First-principles data

[optB88-vdW//rev-vdW-DF2] the reaction Si3H8* → SiH3SiH2* + SiH3* on Ni/Si-terminated NiSi(111) precovered with 0.6 iPr-dad per nm², 1.54 nm² cell, iPr-dad: 1,4-diisopropyl-1,4-diazabutadiene (remark: the same calculation in rev-vdW-DF2 missed its lab check on clean surfaces' barriers; an adsorbed state may be short-lived; a lower path, on which other bonds change too, may exist): E_a from the adsorbed reactant = 0.80 eV
[PBEsol ΔSCF on r2SCAN+rVV10 geometries] bare monoclinic ZrO2(-111), surface Zr atom (bonded to 6 O, and to O of the adsorbate; 1.3 Å below the adsorbate-free surface's top heavy atom) beside intact adsorbed EtCOOH, coverage 0.75 per nm² (remark: its lab check passed, but had no case like this; at best metastable, as a reacted form is lower; a bond of the surface opens; less sure for a transition metal in a compound): Zr 3d5/2 chemical shift referenced to the substrate's own Zr 3d5/2 line = 0.07 eV
[PBEsol on HSE06 geometries] zinc-blende GaAs, Os_{Ga}, charge 0, spin 1/2, about C3v symmetry, nucleus: As with 4 Ga at 2.45 Å, 6.12 Å from the atom with the most spin, mean of 3 alike (remark: sensitive to the k-mesh; the isotropic part lacks core polarization; in a test radical the isotropic part was over 25% off the all-electron value): ⁷⁵As isotropic hyperfine coupling constant a_iso = 69.9 MHz, ⁷⁵As anisotropic hyperfine constant b (A∥ = a + 2b) = 2.59 MHz
[transition-state theory on rev-vdW-DF2//r2SCAN+rVV10] otherwise unpassivated Si(001)-(2×1) with Ge in the topmost layer, reaction SiHCl* → SiCl* + H* (decomposition of an adsorbed fragment; the group's H moves to a surface Ge atom that is bonded to its site) bridging neighbouring atoms of two dimers in one row (Ge and Ge), A = 2.36 nm² per surface cell (remark: r2SCAN+rVV10 missed its lab check on barriers; the reference surface relaxed to a lower form): common logarithm of the reaction rate constant over the barrier (s⁻¹) at T = 400 °C = 7.0, common logarithm of the reaction rate constant over the barrier (s⁻¹) at T = 600 °C = 8.5, common logarithm of the reaction rate constant over the barrier (s⁻¹) at T = 800 °C = 9.4, common logarithm of the reaction rate constant over the barrier (s⁻¹) at T = 1000 °C = 10.1
[LAK on r2SCAN geometries] amorphous oxide of In and Ga in the atomic ratio 1:5, Ga atom (bonded to 4 O; 3.61 Å from the defect) at an O vacancy holding two H (charge +2; as one H on metal and a hydroxyl; the missing O was bonded to 1 In and 2 Ga; nearest metals Ga at 1.8 Å, Ga at 1.9 Å, In at 2.5 Å, Ga at 3.2 Å and Ga at 3.6 Å) (remark: such values missed their lab check; a learned potential made the glass): nuclear quadrupole coupling constant C_Q of ⁷¹Ga = 24.8 MHz
[r2SCAN + transition-state theory with a kT/h prefactor] an O vacancy near the interface of amorphous ZrO2 on amorphous Al2O3, 0.9 Å into the amorphous Al2O3 from interface 1, total charge +2, reaction: H in the O vacancy + H on a nearby anion → the vacancy + H2 (remark: one path at one site in one model; not checked against measurements): common logarithm of the forward rate coefficient in s⁻¹, with zero-point correction, at 125 °C = 4.6, common logarithm of the forward rate coefficient in s⁻¹, with zero-point correction, at 400 °C = 8.2
[r2SCAN+rVV10//rev-vdW-DF2] CH2OH adsorbed on Ir(211) precovered with 1.6 (EtCp) per nm², 1.82 nm² cell (remark: the same calculation in rev-vdW-DF2 missed its lab check on clean surfaces): formation energy (gas-phase references: CH4, H2O, H2) = 0.39 eV
[DFT-LDA] 8-formula-unit BaTiO3 perovskite supercell with 1 Na substituted for Ba and 1 F for O, most favorable arrangement found, cell and ions relaxed, space group Cm (No. 8), referred to pseudo-cubic axes a ≤ b ≤ c (remark: the same calculation in r2SCAN+rVV10 missed its lab check; functionals give different space groups; the cell is polar, so this may be a frozen ferroelectric's response): soft-mode frequency along the a axis = 76 cm⁻¹, ω_soft (E ∥ b) = 76 cm⁻¹, soft-mode frequency along the c axis = 89 cm⁻¹, a-axis soft-mode contribution normalized to the a-axis ionic dielectric constant = 0.32, soft-mode share of the b-axis lattice permittivity = 0.32, fraction of the c-axis ionic permittivity due to the soft mode = 0.13
[rev-vdW-DF2] surface reaction CH3NH_ads → CH2NH_ads + H_ads on RuAl(110), Al/Ru termination (remark: not checked against measurements): energy of reaction with all species adsorbed separately = -0.44 eV
[rev-vdW-DF2] adsorbed SiH3SiHSiH3 on Si-terminated Mo5Si3(110) (remark: this method missed its lab check): energy of formation from SiH4(g) and H2(g) = -1.59 eV
[rev-vdW-DF2] iPr-amd adsorbed on Al/Cu-terminated θ-CuAl2(101), iPr-amd: N,N'-diisopropylacetamidinate: d(C_ads–Al_surf), shortest = 2.44 Å, d(N_ads–Al_surf), shortest = 1.98 Å, d(N_ads–Cu_surf), shortest = 2.24 Å, max. C-C bond length (adsorbate) = 1.53 Å, largest C-N bond length inside the adsorbate = 1.48 Å
[harmonic transition-state theory on r2SCAN+rVV10//rev-vdW-DF2] the reaction HCN* → CN* + H* on Al/Ir-terminated IrAl(110) precovered with 15.6 Al per nm², 1.02 nm² cell (remark: the same calculation in rev-vdW-DF2 missed its lab check on clean surfaces' barriers; the surface itself rearranges): log10 of the reverse rate constant in s⁻¹ at 300 °C, per site at unit coverages = 5.7
[PBEsol at r2SCAN's lattice] zinc-blende InP (No. 216), V_{P}-N_{P}, defect charge +1, C1 point symmetry (remark: the structure may be metastable in r2SCAN): minimum N-In bond distance at the defect in the 64-site cell with one k-point = 2.165 Å
[r2SCAN meta-GGA] amorphous In-Ga-Zn-O (In:Ga:Zn = 2:3:1), O atom (bonded to 1 In and 2 Ga; 2.98 Å from the defect) at an O vacancy (charge +2; the missing O was bonded to 1 In and 2 Ga; nearest metals Ga at 1.9 Å, Ga at 2.3 Å, In at 2.5 Å, In at 3.0 Å and Ga at 3.2 Å) (remark: not checked against measurements; a learned potential made the glass; without the cell's charged background, about 0.2 eV higher per unit of positive charge; with the core hole its sign may differ): initial-state O 1s core-level shift (CLS) from the mean O binding energy in the defect-free film = 0.20 eV, defect-induced initial-state shift in the O 1s binding energy of the same atom = 0.69 eV
[rev-vdW-DF2] β-Si3N4(0001) with 6.0 NH2 and 6.0 NH per nm², band of the twist of NH2 bonded to Hf and Si (mixed with the rock of NH2 bonded to Hf and Si; the lower in wavenumber of 2 such; one mode per cell) at the reacting site before the step N-H* + N-Hf(NH2)3* → (N)2Hf(NH2)2* + NH3 (earlier: HfCl4 binds at N-H and loses Cl as HCl, then NH3 replaces the grafted group's Cl with NH2, releasing HCl (three times)), 1.5 nm² cell (remark: not checked against measurements): out-of-plane IR intensity per cell = 4.5 km/mol
[ωB97M-V//ωB97X-D3(BJ)] vapor-phase HF addition to MoO2Br2 producing MoO(OH)Br2F (remark: not checked against measurements): activation enthalpy at 298 K relative to the separated reactants on the singlet surface = 56.7 kJ mol⁻¹
[PBEsol ΔSCF on HSE06 geometries] nitrided SiO2 on Si0.75Ge0.25(110) pseudomorphic to Si, Si atom (bonded to 2 Si at 2.34 to 2.38 Å and 1 Ge at 2.40 Å; 0.0 Å from the defect's centre; 0.3 Å into the Si0.75Ge0.25 from the interface) at a Si dangling bond (backed by two Si and one Ge) (charge -1; 0.3 Å into the Si0.75Ge0.25 from the interface) in a stack (remark: atoms' shifts narrowly missed their lab check; one small model of the interface; the frozen core made Si's shifts 12% too large in test molecules): Si 2p XPS peak shift towards higher binding energy from the mean peak position inside defect-free Si0.75Ge0.25 = -1.28 eV, ΔE_init(Si 2p) relative to the mean binding energy inside defect-free Si0.75Ge0.25 = -1.35 eV, screening contribution to the Si 2p core-level shift, referenced to the average inside the Si0.75Ge0.25 without the defect = 0.07 eV
[HSE06-D3(BJ)//r2SCAN+rVV10] SiO2(101) (α-cristobalite, 4.9 single silanols/nm²), reaction O-Ta(NMe2)3(OH)* + H2O → O-Ta(NMe2)2(OH)2* + HNMe2 (co-reactant's ligand exchange; following O-H* + Ta(NMe2)5 → O-Ta(NMe2)4* + HNMe2 and then O-Ta(NMe2)4* + H2O → O-Ta(NMe2)3(OH)* + HNMe2; the grafted Ta is bonded to one O of the surface), in-plane supercell area of 1.63 nm²: calculated HOMO–LUMO gap of the thin slab before reaction (including surface states) = 4.88 eV, highest occupied orbital energy E_HOMO of the unreacted slab (vacuum level at zero) = -5.96 eV, lowest unoccupied eigenvalue of the slab prior to the step (E_vac = 0) = -1.09 eV, calculated band gap E_g of the thin slab with surface states at the transition-state geometry = 3.97 eV, calculated HOMO–LUMO gap of the thin slab after reaction (including surface states, any gaseous by-product removed) = 4.46 eV, post-reaction HOMO level of the slab relative to E_vac (any gaseous by-product removed) = -6.17 eV
[r2SCAN+rVV10//rev-vdW-DF2] decomposition of surface-bound (CH3)2NNH2 to surface-bound CH3N(CH2)NH2 and H on Ru(0001) with 5.9 coadsorbed CH3 per nm², in-plane cell area 1.02 nm² (remark: the same calculation in rev-vdW-DF2 missed its lab check on clean surfaces' barriers; any barrier to entering the layer is left out): transition-state energy referenced to the vapour-phase reactant = -0.64 eV
[RPBE on rescaled rev-vdW-DF2 geometries] atomic O overlayer on the Si-terminated (110) facet of Mo3Si, 10.3 × 10¹⁴ O atoms/cm² (remark: the same calculation in rev-vdW-DF2 missed its lab check on pure metals): average adsorption energy per O atom relative to H2O(g) − H2(g), negative if exothermic = -0.40 eV
[HSE06 hybrid DFT] wurtzite GaN (P63mc), Ru on Ga's site, charge 0, spin 1/2, about Cs symmetry, nucleus: Ru with 4 N at 2.00 to 2.04 Å, part of the defect and with the most spin (remark: transition-metal guests' couplings missed their lab check; the orbital term is left out, and may be large): one third of the trace of the ¹⁰¹Ru hyperfine tensor = 57.2 MHz, ¹⁰¹Ru anisotropic hyperfine constant b (A∥ = a + 2b) = 29.6 MHz
[transition-state theory with Eckart tunneling on ωB97M-V//ωB97X-D3(BJ)] gas-phase protolysis Rh(EtCp)(chd) + HCOOH → Rh(HCOO)(chd) + EtCpH, EtCpH: 1-ethylcyclopentadiene, chd: 1,3-cyclohexadiene (remark: this method missed its lab check on rates): common logarithm of the high-pressure limiting rate coefficient in cm³ molecule⁻¹ s⁻¹ at 100 °C = -31.2, common logarithm of the high-pressure limiting rate coefficient in cm³ molecule⁻¹ s⁻¹ at 200 °C = -27.8, common logarithm of the high-pressure limiting rate coefficient in cm³ molecule⁻¹ s⁻¹ at 300 °C = -25.6, common logarithm of the high-pressure limiting rate coefficient in cm³ molecule⁻¹ s⁻¹ at 400 °C = -24.0
[rev-vdW-DF2] CH3CH2CH on Rh(100): d(C_ads–Rh_surf), shortest = 2.04 Å, d(H_ads–Rh_surf), shortest = 1.91 Å, largest C-H bond length inside the adsorbate = 1.25 Å, max. C-C bond length (adsorbate) = 1.53 Å
[rev-vdW-DF2] N(CH3)2 on O-precovered Mo(321) (13.2 O/nm²), in-plane cell area 1.67 nm² (remark: the layer has a lower arrangement that the search missed): d(N_ads–Mo_surf), shortest = 2.12 Å, largest C-H bond length inside the adsorbate = 1.10 Å, d(C–N) in the adsorbate = 1.49 Å